DFT results

| formula | space group | theory | remark | enthalpy of formation [eV atom⁻¹] |
|---|---|---|---|---|
| Li4SrAs2 | R-3m | DFT (LDA) | - | -0.9 |
| AlCuAuZr | F-43m | SOGGA11 | - | -0.5 |
| In2CuAgTe4 | I-42m | DFT-PBEsol | - | -0.2 |
| TaScSr2O6 | P4/mmm | vdW-DF-cx | doubtful: it includes the strain energy of another functional's geometry | -3.5 |
| InAu2Ca | Fm-3m | DFT-HSE06 | doubtful: it includes the strain energy of another functional's geometry | -0.6 |
| Al4PN2Sb | P-4m2 | r2SCAN-L | - | -0.6 |
| Nb2Cu3Ag | P-6m2 | rSCAN | doubtful: it includes the strain energy of another functional's geometry | 0.1 |
| MgGaP | P4/nmm | DFT-HSE06 | - | -0.4 |
| NaCsS | P4/nmm | DFT-PBEsol | - | -1.1 |
| GaAlTe3 | Cmc21 | DFT (LDA) | - | -0.4 |
| Cd3SSeTe | Imm2 | LAK | doubtful: it includes the strain energy of another functional's geometry | -0.8 |
| Pd3TiSi8 | Pm-3m | AM05 | - | -0.2 |
| PtRuNi2Si2 | P4mm | DFT-HSE06 | - | -0.6 |
| Zr3Mg2SrN6 | C2/m | DFT-PBEsol | - | -1.4 |
| AuAg3Te2 | R32 | vdW-DF3-opt2 | - | 0.1 |
| PdKRb2Cl5F | Cm | PET-MAD-S 1.6 (machine-learned potential) | - | -1.7 |